With rev-vdW-DF2, we obtain for the reaction Ta(N(CH3)2)4(NH2)* → Ta(N(CH3)2)4(NH)* + H* on N-terminated ε-TaN(10-11) a d_TS(N-H), breaking bond of 1.34 Å, an imaginary frequency of the transition state (magnitude, rigid slab) of 1546 1/cm, a net QTAIM charge on the adsorbate in the transition state of -0.31 e and a ZPE correction to the forward barrier of -0.13 eV.